Calculated properties

## HfTaO$_4$ (P4/nmm, tetragonal)
DFT (r2SCAN) results
formation energy from the elements: -3.2 eV per atom

## Y$_3$PtZn$_2$ (P$\bar{3}$m1, trigonal)
SevenNet-0 (machine-learned potential) results
formation energy from the elements: -0.7 eV per atom

## Ce$_2$RhCuGe$_4$ (Amm2, orthorhombic)
DFT-PBEsol results
formation energy from the elements: -0.7 eV per atom

## InAlTeSe$_2$ (Cm, monoclinic)
rVV10 results
formation energy from the elements: -0.5 eV per atom

## Sr$_2$Ca$_2$Sb$_2$Te (I4/mmm, tetragonal)
rSCAN results
formation energy from the elements: -1.1 eV per atom

## HfTi$_2$PdNi$_3$P$_4$ (Pm, monoclinic)
MS-B86bl results
formation energy from the elements: -0.9 eV per atom

## CuAuSn$_6$ (R$\bar{3}$, rhombohedral)
optB88-vdW results
remark: doubtful: it includes the strain energy of another functional's geometry
formation energy from the elements: 0.0 eV per atom

## MgHg$_2$S$_3$ (P$\bar{3}$m1, trigonal)
PET-OMAD-S (machine-learned potential) results
formation energy from the elements: -0.5 eV per atom